We ran DD-RSH-CAM on Sr substituting for Mg in ordered Mg0.5Zn0.5Se (P-4m2) (atomically ordered alloy) and found that its transition level above valence band (+2/0) is 0.32 eV and its transition level below conduction band (+2/0) is 3.43 eV.
When Ag at an interstitial site in NbSi2 (P6222) is calculated with PBEsol on r²SCAN geometries (remark: not checked against measurements), the solution energy (against bulk Ag) is 4.84 eV.
When an O atom (bonded to 4 In; 2.77 Å from the defect) at an O vacancy (charge +2; the missing O was bonded to 3 In and 1 Zn; nearest metals In at 2.2 Å, In at 2.3 Å, Zn at 2.7 Å, In at 2.7 Å and In at 3.4 Å) in amorphous In-Zn oxide (In:Zn = 5:1) is calculated with LAK on r²SCAN geometries (remark: such values missed their lab check; a learned potential made the glass), the quadrupole coupling C_Q of ¹⁷O is -2.66 MHz.
When Sn substituting for Al in Ni2Al3 (P-3m1) (most favorable crystallographically distinct site) is calculated with PBEsol on r²SCAN geometries (remark: not checked against measurements), the solution energy (against bulk Sn and bulk Al) is 0.61 eV.
We ran r2SCAN on a Zn atom (with a share of the trapped electrons; neighbours O at 1.98, 2.03 and 2.08 Å; nearest metal Zn at 2.86 Å; 4.31 Å from the defect) at interstitial H (charge -1; as a hydroxyl; nearest metals In at 2.4 Å, In at 2.5 Å, Zn at 2.6 Å, Zn at 2.8 Å and In at 3.0 Å) in amorphous indium-zinc oxide (1:3 In:Zn) (remark: such values missed their lab check; a learned potential made the glass; it may ionize in a larger cell; metals trap two of the electrons, and in HSE06 such forms are almost never as stable as charge +1) and found that its quadrupole coupling C_Q of ⁶⁷Zn is 10.1 MHz and its field-gradient asymmetry η is 0.61.
We ran HSE06 on a Ga DB (3 N back-bonds) with Ge on the Ga site, Si3N4 on polar Al0.25Ga0.75N, near-interface (0.6 Å from interface 1 on the Al0.25Ga0.75N side, metal-face Al0.25Ga0.75N(0001) in contact with Si3N4) (remark: one site in one model) and found that its net spin moment (charge state +2) is 0.00 μB, its length of the Ge atom's shortest bond, to N (charge state +2) is 1.829 Å and its intrinsic atomic orbital (IAO) charge of the Ge atom (charge state +2) is 1.29 e.
When the etch step F(g) → F (on the site's own Si), with the surface's Si-Si (the named bond) parted (the first reaction of F• near the Si-Si back bond of (*Si)2SiCl2; once the site has reacted with 1 Cl2) on Si(100)(2×1)-Cl, one Cl atop each dimer atom (1.18 nm² surface cell) is calculated with r²SCAN+rVV10 (remark: includes the strain of a crowded layer; its electronic state is in doubt), the zero-point correction to the reaction energy (from the separated reactants to the product) is 0.07 eV.
We ran r2SCAN on a pair of substitutional In and Ni atoms on the Ag sublattice of Ag (Fm-3m) (108-atom host supercell) (remark: this method missed its lab check on indium's pairs in Cu and Ag) and found that its binding energy (of the most stable configuration found, positive if they attract) is 0.107 eV.
When a pair made of La substituting for Hf and Y substituting for Zr in ordered Hf0.5Zr0.5O2 (Pc) (atomically ordered alloy, global-minimum geometry for each charge state q) is calculated with HSE06 (remark: not checked against measurements), the lowest principal value of the elastic dipole (positive if it expands the crystal) (charge 0) is 22.6 eV, the middle principal value of the elastic dipole (positive if it expands the crystal) (charge 0) is 27.8 eV and the highest principal value of the elastic dipole (positive if it expands the crystal) (charge 0) is 34.2 eV.
When monoclinic (P21/c) HfO2 with Ce on 12.5% of the cation sites (clamped to the polar phase's (001) plane at +2% biaxial strain, in its own lowest orientation, one quasi-random Hf28Ce4O64 cell) is calculated with r²SCAN+rVV10, the mean bond length of Ce is 2.252 Å.
We ran r²SCAN+rVV10 on one He atom in Si-rich hydrogenated amorphous silicon nitride (a-SiN:H, 13 at.% H, Si52N56H16 supercell) (at one cell's bottleneck, in a ring of 4 Si and 4 N atoms, centred 1.87 Å from the nearest atom of the undisturbed glass, closest contact He to N 2.01 Å, at the transition state) (remark: the glass is a bond-switching model) and found that its Bader charge of He is -0.07 e, its largest displacement of an atom of the glass is 1.79 Å and its strain energy of the glass is 0.26 eV.
We ran rev-vdW-DF2 on the sublimation Mg2(C8H11N2)2(tBu)2(s) → Mg2(C8H11N2)2(tBu)2(g) (C8H11N2 has SMILES CC(C)N=Cc1ccc[n-]1) (molecular crystal, space group P-1, Z = 1 in the primitive cell) (remark: this method missed its lab check on differences between like compounds; this functional's sublimation energies depend on the pseudopotentials) and found that its static sublimation energy (no vibrations) is 165.0 kJ/mol, its sublimation enthalpy at 298 K is 160.5 kJ/mol, its energy to separate the crystal into unrelaxed molecules is 169.6 kJ/mol and its energy change of a free molecule on relaxing from its shape in the crystal is -4.7 kJ/mol.
When the reaction MoHCp(CO)3* + O* → MoHCp(CO)2* + CO2* on Mo(110) precovered with 11.4 O per nm² (surface cell area 1.75 nm²) is calculated with rev-vdW-DF2 (remark: this method missed its lab check on clean surfaces' barriers; the layer has a lower arrangement that the search missed; the barrier may be far too high, as the path may not begin at the reactant's lowest pose; the layer rearranges into a higher form than its reference, and a lower one may exist; the clean surface's cell may differ in width; the clean surface's value is doubtful), the energy of the transition state less that on the clean surface, both relative to the gas is 4.44 eV.
When an H atom (neighbours In at 1.78 Å (which has 4 O), In at 2.36 Å (5 O); nearest O at 2.45 and 2.60 Å) at an O vacancy holding two H (charge +2; as one H on metal and a hydroxyl; the missing O was bonded to 3 In and 1 Zn; nearest metals In at 2.0 Å, Zn at 2.3 Å, In at 2.4 Å, In at 2.8 Å and Zn at 2.8 Å) in amorphous InGaZnO_x (In/Ga/Zn molar ratio 2/1/3) is calculated with HSE06 on r²SCAN geometries (remark: such values missed their lab check, which had only other elements; a learned potential made the glass), the quadrupole coupling C_Q of ²H is 0.049 MHz and the field-gradient asymmetry η is 0.22.
When an ordered monolayer of the carboxylic acid C7HF5O2 (R-COOH → RCOO* + H*, R = pentafluorophenyl, H* on a surface anion) on clean (10-10) facet of AlN (packing density 2.59 molecules/nm², 2 per supercell) is calculated with rev-vdW-DF2 (remark: this kind of calculation missed its lab check; such tilts were far too large), the mean tilt of the tails from the surface normal is 26.5 degrees.
We ran r²SCAN molecular dynamics on the oxygen recoil atom in InGaZnO4 (Ga/Zn-ordered layered cell with b shortest and c longest, coordinated by 3 In and 1 Zn, 182-atom cell, 0 K, kick tilted about 3° from [-100], 30° off the closest bond direction, missing the In atom 1.9 Å downrange by 1.1 Å, one MD trajectory at 17.2 eV recoil energy) (remark: may be off, as a trajectory didn't conserve energy well) and found that its closest In-In approach in the cell is 2.96 Å, its closest In-O approach in the cell is 1.49 Å, its closest In-Zn approach in the cell is 2.87 Å, its closest O-O approach in the cell is 1.29 Å, its closest O-Zn approach in the cell is 1.56 Å and its closest Zn-Zn approach in the cell is 2.64 Å.